DFT results

| crystal | symmetry | case | functional | result |
|---|---|---|---|---|
| MnIr8 intermetallic | I4/mmm | neutral nitrogen interstitial, supercell size: 27 atoms | HSE06 | near-Fermi-level density of states (DOS, window half-width ≈ 0.4 eV) 0.592 states/eV per atom; spin polarisation near the Fermi level 15.92 %; total spin magnetic moment of the cell 2.602 Bohr magnetons; max. atomic spin moment ms 3.843 Bohr magnetons |
| ZrPd6Zn intermetallic | P4/mmm | neutral vacant palladium site (site 2 of 2), supercell size: 32 atoms | r2SCAN+D3(BJ) | near-Fermi-level density of states (DOS, window half-width ≈ 0.4 eV) 0.520 states/eV per atom |
| Pd5AuAs (palladium gold arsenide) | P4/mmm | neutral vacant gold site, supercell size: 28 atoms | vdW-DF-cx | near-Fermi-level density of states (DOS, window half-width ≈ 0.4 eV) 0.635 states/eV per atom |
| Ta3MoAs3P | Cm | - | PBEsol | near-Fermi-level density of states (DOS, window half-width ≈ 0.4 eV) 0.370 states/eV per atom |